isolated Fe adatom on H-terminated Si(100)-(2×1) (one H per dimer atom), including reactions with the surface / r2SCAN+rVV10 (remark: this method missed its lab check; an atom lies within the surface; it reacts with the surface, and a lower structure may well be missing) / atomic binding energy to the surface, referenced to the atom in vacuum (positive if bound) 3.21 eV
single Au adatom on hydroxylated monoclinic HfO2(-111), with 2.3 terminal OH and 2.3 bridging OH per nm², before reaction with the surface / r2SCAN+rVV10 (remark: this method missed its lab check) / atomic binding energy to the surface, referenced to the atom in vacuum (positive if bound) 1.28 eV